[r²SCAN] LiCaPaS4 (Imma, orthorhombic): electronic band gap at the r2SCAN level without SOC = 1.87 eV
[r²SCAN] Sr4AsI5 (C2/m, monoclinic): electronic band gap at the r2SCAN level without SOC = 2.23 eV
[r²SCAN] ordered In0.5Al0.5WO4 (P-3m1, trigonal): electronic band gap at the r2SCAN level without SOC = 4.13 eV
[r²SCAN] KLiZrSe3 (P21/m, monoclinic): electronic band gap at the r2SCAN level without SOC = 1.32 eV
[r²SCAN] Ra3SrSe4 (Cmmm): electronic band gap at the r2SCAN level without SOC = 2.51 eV
[r²SCAN] Na3YBi2S6 (C2/m, monoclinic): electronic band gap at the r2SCAN level without SOC = 2.44 eV
[r²SCAN] K3HBr2 (P-3m1, trigonal): electronic band gap at the r2SCAN level without SOC = 4.08 eV
[r²SCAN] KIn3O2F6 (P-3m1, trigonal): electronic band gap at the r2SCAN level without SOC = 3.71 eV
[r²SCAN] C7H5ON (P-1): electronic band gap at the r2SCAN level without SOC = 3.26 eV
[r²SCAN] Ba2AuO3 (Cmcm, orthorhombic): electronic band gap at the r2SCAN level without SOC = 2.48 eV
[r²SCAN] K3Tl5Br8 (R-3m, rhombohedral): electronic band gap at the r2SCAN level without SOC = 2.88 eV
[r²SCAN] CsAsCl4 (P21): electronic band gap at the r2SCAN level without SOC = 3.05 eV
[r²SCAN] Y2SnSe4 (Fd-3m): electronic band gap at the r2SCAN level without SOC = 1.40 eV
[r²SCAN] C8H20BNaO4 (P21212): electronic band gap at the r2SCAN level without SOC = 5.31 eV
[r²SCAN] ScTaPd2Sn2 (Pmn21, orthorhombic): electronic band gap at the r2SCAN level without SOC = 0.45 eV
[r²SCAN] Fr2RbTlCl6 (Fm-3m, cubic): electronic band gap at the r2SCAN level without SOC = 3.06 eV
[r²SCAN] BaSrZrO4 (I4mm, tetragonal): electronic band gap at the r2SCAN level without SOC = 3.74 eV
[r²SCAN] CsLaO2 (R-3m, rhombohedral): electronic band gap at the r2SCAN level without SOC = 3.04 eV
[r²SCAN] ordered ZnSe0.25S0.75 (P-43m, cubic): electronic band gap at the r2SCAN level without SOC = 2.40 eV
[r²SCAN] C16H17F3N2O2 (P-1, triclinic): electronic band gap at the r2SCAN level without SOC = 2.53 eV
[r²SCAN] InGaSiF6 (P3m1): electronic band gap at the r2SCAN level without SOC = 4.55 eV
[r²SCAN] Ca3Ta4O12F2 (R-3m, rhombohedral): electronic band gap at the r2SCAN level without SOC = 4.01 eV
[r²SCAN] Fr2LiBiI6 (Fm-3m, cubic): electronic band gap at the r2SCAN level without SOC = 2.38 eV
[r²SCAN] C10H20N2O3 (P1, triclinic): electronic band gap at the r2SCAN level without SOC = 5.40 eV
[r²SCAN] Na2BeB2O5 (C2/c, monoclinic): electronic band gap at the r2SCAN level without SOC = 5.62 eV
[r²SCAN] Ca5As3H (P63/mcm, hexagonal): electronic band gap at the r2SCAN level without SOC = 0.83 eV
[r²SCAN] Ce(SeO3)2 (P21/c, monoclinic): electronic band gap at the r2SCAN level without SOC = 1.48 eV
[r²SCAN] ordered CuIn0.5Al0.5S2 (I-4, tetragonal): electronic band gap at the r2SCAN level without SOC = 1.17 eV
[r²SCAN] Sr2GeAsN (P21/m): electronic band gap at the r2SCAN level without SOC = 0.36 eV
[r²SCAN] GeS (P4/nmm, tetragonal): electronic band gap at the r2SCAN level without SOC = 0.88 eV; vs measured: GeS (Pnma): band gap = 1.65 eV
[r²SCAN] SrAu2GeS4 (I222, orthorhombic): electronic band gap at the r2SCAN level without SOC = 1.03 eV
[r²SCAN] NaGe2N3 (Cmc21, orthorhombic): electronic band gap at the r2SCAN level without SOC = 3.08 eV